Simulation summary

* CaLa4Ag5 (P4/mmm): PBEsol bulk modulus 53 GPa
* Y3AsSb2 (Fmmm): HSE06 bulk modulus 68 GPa
* monoclinic WOBr2I2 (C2/m): vdW-DF-cx bulk modulus 39 GPa
* tetragonal CoPdSi (P4/nmm): PBEsol bulk modulus 213 GPa
* monoclinic Al3GaTi2O10 (Cm): MACE-MPA-0 (machine-learned potential) bulk modulus 168 GPa
* tetragonal ZrRhAl5 (P4/mmm): HSE06 bulk modulus 123 GPa
* chalcopyrite copper indium sulfide: LDA bulk modulus 82 GPa [lab value: bulk modulus = 71.1 GPa (chalcopyrite)]
* rhombohedral Sc4Au2CuGa (R-3m): PET-OMat-S (machine-learned potential) bulk modulus 92 GPa
* InGa3As2Sb2 (Fmm2): PET-MAD-S 1.6 (machine-learned potential) bulk modulus 53 GPa
* tetragonal Zr2TiNb2N5 (I4mm): PBEsol bulk modulus 292 GPa
* MgFeAlO4 (Imma): PET-OMat-S (machine-learned potential) (remark: not the ground state) bulk modulus 176 GPa
* monoclinic Na2LaYTe4 (P2/m): PET-OMat-S (machine-learned potential) bulk modulus 28 GPa
* orthorhombic Sr3CaS4 (Cmmm): r2SCAN bulk modulus 54 GPa
* orthorhombic MnFe4Co6Ge (Imm2): PET-OMat-S (machine-learned potential) bulk modulus 174 GPa
* hexagonal MgRuO3 (P6_322): N12 bulk modulus 136 GPa
* ZrIr6Al5 (Cmmm): MACE-MPA-0 (machine-learned potential) bulk modulus 249 GPa
* tetragonal Fe4CoPt3 (I4/mmm): PBEsol bulk modulus 223 GPa
* Sc12Ir2TeSe3 (P-6): PET-OMAD-S (machine-learned potential) bulk modulus 78 GPa
* Li2MgZrSe4 (P2/m): MACE-MPA-0 (machine-learned potential) bulk modulus 44 GPa
* monoclinic La2YIn3Te6 (C2/m): PBEsol bulk modulus 32 GPa
* tetragonal LaZr2Ir2 (I4/mmm): PBEsol bulk modulus 136 GPa
* monoclinic Ti2CPb (C2/m): r2SCAN bulk modulus 124 GPa
* Hf8Ni4AsP3 (Cm): MACE-MPA-0 (machine-learned potential) bulk modulus 153 GPa
* rhombohedral Sc4PtAu2Zn (R-3m): PBEsol bulk modulus 114 GPa